First-principles data

Crystal, Space group, Case, Method, Remark, Result
SiC, R3m, "sheet, 3 layers", r2SCAN+rVV10, -, hole mass (harmonic mean over directions) 1.009 m_e
V2AgLi3K2O8, P-4, -, optB88-vdW, doubtful, hole mass (harmonic mean over directions) 5.334 m_e
In3ScY2Se6, C2/m, -, r2SCAN+rVV10, -, hole mass (harmonic mean over directions) 0.227 m_e
MgCd3Se4, P-43m, -, DFT (LDA), -, hole mass (harmonic mean over directions) 0.226 m_e
MgSrBaAs2, Cmc21, -, DFT (PBEsol), -, hole mass (harmonic mean over directions) 0.340 m_e; shear modulus (Hill average) 25.04 GPa; Young's modulus (Hill average) 62.16 GPa; Poisson's ratio (Hill average) 0.241; longitudinal speed of sound in a polycrystal 4.050 km/s
ordered Mg0.75Hg0.25Se, P-43m, -, WC, -, hole mass (harmonic mean over directions) 0.362 m_e; shear modulus (Hill average) 12.81 GPa; Young's modulus (Hill average) 35.39 GPa; elastic constant C11 59.12 GPa; elastic constant C12 44.90 GPa; elastic constant C44 18.99 GPa
Al2GaP2Sb, I-4m2, -, WC, -, hole mass (harmonic mean over directions) 0.223 m_e
Ag2BeCl4, I-42m, -, DFT (r2SCAN), doubtful, hole mass (harmonic mean over directions) 1.693 m_e
PdRbCsSe2, C2/m, -, r2SCAN+SOC, doubtful, hole mass (harmonic mean over directions) 1.432 m_e
Ba2Sc2Cu2TeSe5, Amm2, -, DFT (r2SCAN), -, hole mass (harmonic mean over directions) 0.443 m_e; energy of mixing from BaScCuTe3 and BaScCuSe3 in the Cmcm structure 21.02 meV/atom
PbGe2Br6, C2/m, -, hybrid DFT (HSE06), doubtful, hole mass (harmonic mean over directions) 1.044 m_e
ordered MoS1.5Te0.5, C2/m, -, DFT (LDA), -, hole mass (harmonic mean over directions) 1.138 m_e
KAuBr3, C2/m, -, DFT (PBEsol), doubtful, hole mass (harmonic mean over directions) 0.378 m_e
LaScO3 (lanthanum scandium oxide), P21/m, -, DFT (PBEsol), doubtful, hole mass (harmonic mean over directions) 2.203 m_e
RbTeS2, P1, -, DFT (PBEsol), doubtful, hole mass (harmonic mean over directions) 1.009 m_e
GaAl4N5, I-4, -, DFT (PBEsol), doubtful, hole mass (harmonic mean over directions) 0.613 m_e